Simulation summary

compound	case	theory	remark	nearest La–F separation [angstrom]	change in bond vectors far from the dopant atoms (mean) [angstrom]
Pca2_1 ZrO2 (100) slab in vacuum (6 cation layers)	polar axis c, 1×2 cell, bare, doped with 1 La for Zr and 1 F for O per 51 Å² cell, dopants in the middle layers	r²SCAN+rVV10	not checked against measurements	2.31	0.04